{"compound": "bare Cu2O(111) surface", "system": "S atom (in CH3O3S; bonded to 3 O and C; accepting an H bond from O) of reacted MeSO3H (split into CH3O3S (on Cu) and H (on O)), adsorbed at a surface density of 0.81 × 10¹⁴ per cm²", "method": "r2SCAN ΔSCF on r2SCAN+rVV10 geometries", "remark": "not checked against measurements; another termination may be more stable; the surface is metastable, as it has a lower form; includes a rearrangement of the slab; other products may be lower; less sure, as electrons probably drifted into a level that the hole pulls down", "S 2p3/2 CLS (ref.: S bonded to 3 O and C in MeSO3H gas) [eV]": -1.63, "final-state (screening) part of the S 2p3/2 shift (relative to S bonded to 3 O and C in gaseous MeSO3H) [eV]": -1.80}
{"compound": "perovskite CaTiO3 with 1 Na for Ca and 1 F for O in 8 formula units", "system": "lowest arrangement found, stress-free, space group Pm, pseudocubic axes a ≤ b ≤ c", "method": "PBEsol", "remark": "not checked against measurements; the perovskite cell's tilts and polarity may come from its cation order; includes local shifts around the defects", "mean Ti polar displacement ⟨u_a⟩ [angstrom]": 0.027, "mean Ti polar displacement along the b axis [angstrom]": 0.000, "mean polar displacement Δ_Ti along c [angstrom]": 0.095}
{"compound": "(0001) slab in vacuum with 2 cation layers cleaved from bulk wurtzite AlN (space group P6_3mc)", "system": "(2×2) surface cell of 33 Å², F⁻ added to the positive face and H⁺ to the negative face, 3 of each", "method": "HSE06 on r2SCAN+rVV10 geometries", "remark": "not checked against measurements", "surface energy (mean of both faces, relative to the crystal and free HF at 0 K) [J m-2]": -0.1, "0 K formation energy E_form relative to wurtzite bulk (P63mc) and HF(g) [meV per cation]": -40.8}
{"compound": "m-HfO2", "system": "(Ba_{Hf}–W_{Hf}) defect complex, ground-state configuration in each charge state", "method": "DD-r2SCAN", "remark": "the supercell may bias an open shell's anisotropy; not checked against measurements", "rate of change of the formation energy with equibiaxial tensile strain in (001), charge -2, Fermi level at the top of the valence band [meV/%]": -354, "linear coefficient of E_f(ε) for uniaxial stress in the [100] direction, ε > 0 in tension, charge state -2, ε_F at the VBM [meV/%]": -201}
{"compound": "interphase-boundary diffusion of Ar along coincidence-matched Rh(111)/Al-terminated α-Al2O3(0001)", "system": "3:1 coincidence cell, rotation angle 30°, Al2O3 strained by -2.2% and -2.2%", "method": "r2SCAN", "remark": "this method missed its lab check; an idealized interface; the cell's two interfaces act on each other across the thin layer", "ΔE for moving the solute from its most stable bulk Rh site to the segregation site (negative = downhill) [eV]": -2.82}
{"compound": "SiH(NMe2)3 adsorbed on a free monolayer of WS2", "system": "coverage 0.72 per nm², intact", "method": "r2SCAN+rVV10", "remark": "not checked against measurements", "adsorption energy (negative if bound) [eV]": -0.59}
{"compound": "HF2⁻ attack with Si–N bond breaking at the SiF2-NH site of a SiF2NH(SiH2NH) ring cluster representing silicon nitride in aqueous medium", "system": "explicit solvation by 3 further H2O, 1 mol dm⁻³ etchant, by an associative mechanism", "method": "ωB97M-V/SMD//B3LYP-D4", "remark": "this method missed its lab check; rough, as its top isn't a saddle; ωB97M-V's Si-N barriers are far below those from measured etch rates", "gas-phase electronic term ΔE‡_gas of the Gibbs energy of activation at 25 °C [kJ mol⁻¹]": -62.0, "continuum solvation component of the Gibbs free energy barrier at 25 °C [kJ mol⁻¹]": 36.2, "ΔZPE‡ at 25 °C [kJ mol⁻¹]": 5.9, "thermal contribution to the activation enthalpy (excluding zero-point energy) at 25 °C [kJ mol⁻¹]": 3.7, "entropic contribution (−TΔS‡) to the Gibbs free energy of activation at 25 °C [kJ mol⁻¹]": 42.7}
{"compound": "ZrN", "space_group": "Fm-3m", "system": "bound O–vacancy pair, with the vacancy on the Zr site,, O with 3 Zr and 4 N neighbors, including Zr vacancy formation, chemical potentials from gaseous O2 for O and the pure element for Zr", "method": "RPBE on rescaled r2SCAN geometries", "remark": "not checked against measurements; a site further from the vacancy may bind it more", "dissolution energy neglecting zero-point vibrations [eV]": 2.02, "ZPE-corrected solution energy (ZPE from r2SCAN) [eV]": 2.07}
{"compound": "β-Ga2O3", "space_group": "C2/m", "system": "Ca on Ga's site next to Zr on Ga's site, in its lowest form at each charge", "method": "HSEsol", "remark": "the supercell may bias an open shell's anisotropy; not checked against measurements", "rate of change of the formation energy with equibiaxial tensile strain in (001), charge +1, Fermi level at the top of the valence band [meV/%]": -316, "linear coefficient of E_f(ε) for uniaxial stress in the [100] direction, ε > 0 in tension, charge state +1, ε_F at the VBM [meV/%]": -56}
{"compound": "Si(100)-(2×1) surface with one NH2 and one H per dimer (all NH2 on the same side of the dimer row)", "system": "etch step (*Si)2(*SiH)Si(NH2) + HF(g) + HF(g) → (*Si)2SiF(NH2) + *SiH2 + HF(g) (HF breaking the Si-Si dimer bond, with a second HF as the proton's relay), cell area 1.18 nm²", "method": "rev-vdW-DF2//r2SCAN+rVV10", "remark": "r2SCAN+rVV10 missed its lab check on barriers; a higher saddle may lie on the way; the relay never takes the proton", "E(TS) − E(adsorbed reactants) [eV]": 1.82, "saddle-point energy relative to the separated-reactant asymptote [eV]": 0.18, "E_a,rev (from an intermediate) [eV]": 1.96}
{"compound": "amorphous Ga-Zn oxide (Ga:Zn = 1:2)", "system": "Zn atom (bonded to 4 O; 1.97 Å from the defect) at an O vacancy (charge +2; the missing O was bonded to 1 Ga and 2 Zn; nearest metals Zn at 2.0 Å, Ga at 2.0 Å, Zn at 2.2 Å, Ga at 3.2 Å and Zn at 3.2 Å)", "method": "r2SCAN", "remark": "not checked against measurements; a learned potential made the glass; includes a lasting rearrangement of the glass; without the cell's charged background, about 0.2 eV higher per unit of positive charge; with the core hole its sign may differ", "initial-state contribution to the Zn 1s binding energy shift from the average over Zn atoms in the defect-free film [eV]": -0.19, "initial-state Zn 1s core-level binding energy shift relative to the same atom in the defect-free structure [eV]": 0.34}
{"compound": "bare Cu(100)", "system": "gain peak (mostly the antisymmetric C-H stretch of CH3 bonded to Si; the higher in wavenumber of 2 such) in the infrared difference spectrum (after less before, reacting groups only, field normal to the surface, 20 cm-1 line width) of the step SiMe3(NMe2) → SiMe3* + NMe2*, 1.0 nm² cell", "method": "r2SCAN+rVV10", "remark": "such values missed their lab check in r2SCAN+rVV10; the product may have lower forms", "ν̃_harm [cm^-1]": 3066}
{"compound": "NbN", "space_group": "P-6m2", "system": "Sn migration by the vacancy mechanism, on Nb's site, paired with a vacancy of Nb", "method": "RPBE on r2SCAN geometries", "remark": "not checked against measurements; activation energies built on it missed their lab check", "migration barrier within the (001) plane [eV]": 3.08, "upper bound on the barrier to 3D long-range migration, E_m [eV]": 3.22, "peak energy of the highest impurity–vacancy exchange step, measured from the most strongly bound impurity–vacancy pair [eV]": 1.20}
{"compound": "amorphous phase of In-Ga-Zn-O with 1:1:4 cation stoichiometry", "system": "O atom (neighbours Ga at 1.92 Å (which has 4 O), Zn at 1.96 Å (4 O), Zn at 2.03 Å (3 O), Zn at 2.15 Å (5 O); 2.89 Å from the defect) at an O vacancy (charge 0; the missing O was bonded to 1 Ga and 2 Zn; nearest metals Ga at 1.5 Å, Zn at 1.7 Å, Zn at 2.2 Å, Zn at 3.1 Å and Zn at 3.2 Å), spectral broadening 1 eV, measured ZnO peak used as the energy calibration standard", "method": "r2SCAN with a full core hole", "remark": "such values missed their lab check; a learned potential made the glass", "O K-edge XANES onset energy at σ = 0.25 Mb [eV]": 532.05, "O K-edge XAS intensity-weighted average energy (IWAE, 528–548 eV) [eV]": 538.62, "1st peak energy in O K-XANES (of 3 peaks) [eV]": 535.4, "energy position of oxygen K-edge XANES peak 2 of 3 [eV]": 537.2, "O K-edge photoabsorption peak location (no. 3 of 3) [eV]": 540.1}
{"compound": "Au adatom at a close-packed Ir(100) step", "method": "transition-state theory on RPBE with r2SCAN+rVV10's prefactor", "remark": "the same calculation in r2SCAN+rVV10 missed its lab check on barriers", "single-path rate of adatom descent at the step via the hopping mechanism at 25 °C [s⁻¹]": 1500, "single-path rate of adatom descent at the step via the hopping mechanism at 100 °C [s⁻¹]": 100000, "single-path rate of adatom descent at the step via the hopping mechanism at 250 °C [s⁻¹]": 1.3e+07, "single-path rate of adatom descent at the step via the hopping mechanism at 400 °C [s⁻¹]": 1.8e+08}
{"compound": "reaction NiCp(NO)* → Ni(cyclo[CCHCHCHCH])(NO)* + H* on Al/Ni-terminated NiAl(110) precovered with 3.0 (Cp) per nm²", "system": "supercell area of 1.64 nm²", "method": "harmonic transition-state theory on optB88-vdW//rev-vdW-DF2", "remark": "the same calculation in rev-vdW-DF2 missed its lab check on clean surfaces' barriers; may be too fast, as any rise to the separated fragments isn't counted", "log10(k_f/s⁻¹) at 200 °C": -5.5, "log10(k_f/s⁻¹) at 300 °C": -2.2, "log10(k_f/s⁻¹) at 400 °C": 0.1}
{"compound": "surface reaction CH3OH(ads) → CH3(ads) + OH(ads) on CH2CHCH2-covered Mo(321) (2.7 CH2CHCH2 per nm²)", "system": "supercell area of 1.11 nm²", "method": "optB88-vdW//rev-vdW-DF2", "remark": "the same calculation in rev-vdW-DF2 missed its lab check on clean surfaces' barriers; a structure isn't fully relaxed; any barrier to entering the layer is left out", "transition-state energy relative to the gas-phase reactant [eV]": 0.01}
{"compound": "bare anatase TiO2(101)", "system": "C atom (bonded to 3 H and Ga; one of 3 alike) of intact adsorbed GaMe3, coverage 0.86 per nm²", "method": "r2SCAN+rVV10", "length of the shortest carbon–hydrogen bond [angstrom]": 1.09, "largest bond length d(C–H) [angstrom]": 1.10, "d(C–Ga) [angstrom]": 1.99, "height above the topmost non-hydrogen atom of the adsorbate-free surface [angstrom]": 1.8}
{"compound": "In-Zn-O in the amorphous phase (In:Zn at. ratio 1:5)", "system": "O atom (bonded to 2 In and 2 Zn; 2.95 Å from the defect) at interstitial H (charge -1; as a hydroxyl; nearest metals Zn at 2.5 Å, Zn at 2.5 Å, Zn at 2.6 Å, Zn at 2.7 Å and In at 2.9 Å)", "method": "r2SCAN", "remark": "such values missed their lab check; a learned potential made the glass; it may ionize in a larger cell; metals trap two of the electrons, and in HSE06 such forms are almost never as stable as charge +1; includes a lasting rearrangement of the glass", "electric quadrupole coupling constant C_Q of the O-17 nucleus [MHz]": -2.74, "electric-field-gradient (EFG) asymmetry η": 0.60}
{"compound": "alpha-Al2O3", "space_group": "R-3c", "system": "(N_{O}–Cu_{i}) defect complex, charge +2, spin 1, about C1 symmetry, nucleus: O with 4 Al at 1.86 to 1.99 Å, 4.59 Å from the atom with the most spin", "method": "DD-PBE0 on HSE06 geometries", "¹⁷O isotropic hyperfine coupling constant [MHz]": -4.69, "electron–nuclear dipolar coupling constant T for ¹⁷O (A∥ = A_iso + 2T) [MHz]": -2.11, "¹⁷O quadrupolar coupling constant C_Q [MHz]": 2.42, "atomic spin population (Voronoi partitioning) [electrons]": 0.023}
{"compound": "α-quartz SiO2", "space_group": "P3221", "system": "F on O's site next to Hf on Si's site, net spin 1 μB at charge 0 and 0 μB at charge -1, in a metastable form at charge -1", "method": "HISS", "remark": "it has rearranged away from the named sites; one charge is never the lowest (negative U); such values missed their lab check", "ΔE_rel at q = 0, initial geometry q = -1 [eV]": 1.94, "ΔE_rel at q = -1, initial geometry q = 0 [eV]": 2.16}
{"compound": "the first transition state in the aqueous cleavage of the Si-O bond of Si(OSiH3)(CH3)2-OSiH3 (a cluster model of a low-k organosilicate) by HF2⁻ with NH4⁺", "system": "3 further explicit waters, etchant at 1 mol/L, its parts already together, associative path; at this point: Si-F forms and H transfer", "method": "ωB97M-V/SMD//B3LYP-D4", "Wiberg bond order (WBO) of the silicon–oxygen bond to the leaving group": 0.67, "IAO atomic charge at the Si centre [e]": 1.69, "q_IAO(leaving O) [e]": -0.99, "Wiberg index of the developing Si···F bond": 0.20}
{"compound": "hydroxylated monoclinic ZrO2(001), with 7.5 bridging OH per nm²", "system": "Al atom (in C4H10AlO; bonded to O and C, and to 3 O of the surface) of the adsorbed product of the step O-H* + AlMe2(OiPr) → O-AlMe(OiPr)* + CH4, coverage 0.93 per nm²", "method": "HSE06 ΔSCF on r2SCAN+rVV10 geometries", "remark": "its lab check passed, but had no case like this; its calibration, in a metal, may not carry over; the product may have lower forms", "Al 2p3/2 core ionization energy (relative to the vacuum level of the surface with no adsorbate, calibrated using one experimental peak) [eV]": 78.32}
{"compound": "bare Ta(110)", "system": "Cl atom (bonded to 3 Ta of the surface; one of 2 alike) of reacted SiH2Cl2 (split into SiH (on Ta), H (on Ta) and 2 × Cl (on Ta)), coverage 0.81 per nm²", "method": "r2SCAN on r2SCAN+rVV10 geometries", "remark": "other products may be lower", "atoms-in-molecules (AIM) charge on Cl in the ground state [e]": -0.72, "Bader atomic charge q(Cl) in the core-hole final state, hole charge counted [e]": -0.16, "ΔN_Bader of the adsorbate (core-hole state minus ground state, overestimates charge transfer)": 0.51, "max–min spread in initial-state Cl 2p3/2 chemical shifts among like atoms [eV]": 0.26}
{"compound": "2H-phase WSe2 (P63/mmc) with 1% Sb-for-Se substitution (dopant concentration 3.2×10²⁰ cm⁻³)", "system": "periodically doped bulk layered solid, neutral dopants, cell held at the pristine r2SCAN+rVV10 size and shape, no spin-orbit interaction", "method": "LAK on r2SCAN+rVV10 geometries", "remark": "the same calculation in HSE06 missed its lab check; the sampled k-points may miss some valleys", "hole optical effective mass (undoped host, same hole concentration, jellium background) [m_e]": 0.828, "unscreened intraband plasma energy ħω_p of the undoped host cell charged with an equal number of holes in jellium [eV]": 0.733}
{"compound": "β-Si3N4(0001) with NH2 at 6.0 × 10¹⁴ cm⁻² and NH at 6.0 × 10¹⁴ cm⁻²", "system": "reaction N-H* + N-InMe2* → (N)2InMe* + CH4 (later ligand exchange; following N-H* + InMe3 → N-InMe2* + CH4; the grafted In is bonded to one N and two NH2 of the surface), cell area 1.50 nm²", "method": "HSE06-D3(BJ)//r2SCAN+rVV10 with a ωB97M-V cluster correction", "remark": "not checked against measurements", "energy of reaction including desorption of the gaseous product [eV]": -0.17, "E_adsorbed products − E_reactants, before desorption [eV]": -0.31, "volatile by-product desorption energy [eV]": 0.14}
{"compound": "bare InP(110) surface", "system": "adsorbed product of the step H2O → OH* + H* (H2O dissociates at a bond to H), adsorbed at a surface density of 0.68 × 10¹⁴ per cm²", "method": "r2SCAN on r2SCAN+rVV10 geometries", "remark": "the product may have lower forms", "adsorbate-induced vacuum level shift relative to the adsorbate-free surface [eV]": 0.27}
{"compound": "Ru(PF3)5 on H/Ru(0001) at an H precoverage of 7.5 atoms/nm²", "system": "supercell area of 1.59 nm²", "method": "optB88-vdW//rev-vdW-DF2", "remark": "the same calculation in rev-vdW-DF2 missed its lab check on clean surfaces", "adsorption energy E_ads (negative = bound) [eV]": -0.82, "ΔΔE_ads vs. clean surface (positive = weaker binding) [eV]": -0.08}
{"compound": "cubic In2O3", "system": "(Hf_{In}–Zn_{In}) defect complex, ground-state configuration in each charge state", "method": "HSE06", "remark": "not checked against measurements", "hydrostatic strain-induced shift in formation energy for charge state q = 0 at ΔV/V = -1.5% [meV]": -84, "hydrostatic strain-induced shift in formation energy for charge state q = 0 at ΔV/V = +1.5% [meV]": 78, "E_f(ε) − E_f(0) for charge state q = 0, biaxial strain ε = -2% in the (001) plane, most favorable orientation [meV]": -144, "E_f(ε) − E_f(0) for charge state q = 0, biaxial strain ε = +2% in the (001) plane, most favorable orientation [meV]": 78, "formation energy at -1% strain under [110] uniaxial stress relative to the unstrained crystal, charge state 0, energetically most favourable orientation [meV]": -33, "formation energy at +1% strain under [110] uniaxial stress relative to the unstrained crystal, charge state 0, energetically most favourable orientation [meV]": 12}
{"compound": "amorphous In-Zn oxide (In:Zn = 5:1)", "system": "In atom (bonded to 6 O; 3.24 Å from the defect) at an O vacancy holding one H (charge +1; as H on metal; the missing O was bonded to 1 In and 2 Zn; nearest metals Zn at 1.8 Å, Zn at 1.9 Å, In at 2.0 Å, In at 3.2 Å and In at 3.7 Å)", "method": "HSE06 on r2SCAN geometries", "remark": "such values missed their lab check, which had only other elements; a learned potential made the glass", "nuclear quadrupole interaction constant C_Q(¹¹⁵In) [MHz]": -227}
{"compound": "amorphous In-Ga oxide (In:Ga = 3:1)", "system": "O atom (neighbours Ga at 1.92 Å (which has 4 O), Ga at 2.00 Å (5 O), In at 2.32 Å (6 O), In at 2.34 Å (6 O); 2.5 Å from the defect) at an O vacancy (charge +2; the missing O was bonded to 3 In and 1 Ga; nearest metals In at 2.0 Å, In at 2.0 Å, Ga at 2.2 Å, In at 2.6 Å and Ga at 3.7 Å)", "method": "LAK ΔSCF on r2SCAN geometries", "remark": "not checked against measurements; a learned potential made the glass; without the cell's charged background, about 0.2 eV higher per unit of positive charge", "core-electron binding energy shift ΔCEBE of O 1s from the O mean in the defect-free film [eV]": 0.56}
{"compound": "4H-SiC", "system": "(Al_{Si}–Va_{C}) defect complex, hk pair with h on the C sublattice and k on the Si sublattice, net magnetic moment 1 μB when the charge is 0 and 0 μB when it is -1", "method": "HSE06", "remark": "the spin is unsure; such values missed their lab check", "ΔE_rel at q = 0, initial geometry q = -1 [eV]": 0.58, "S (q = 0, from the q = -1 geometry)": 14, "effective phonon frequency ħΩ for charge state 0 in the 0/-1 configuration coordinate diagram [meV]": 36, "ΔE_rel at q = -1, initial geometry q = 0 [eV]": 0.47, "S (q = -1, from the q = 0 geometry)": 11, "effective phonon frequency ħΩ for charge state -1 in the 0/-1 configuration coordinate diagram [meV]": 37}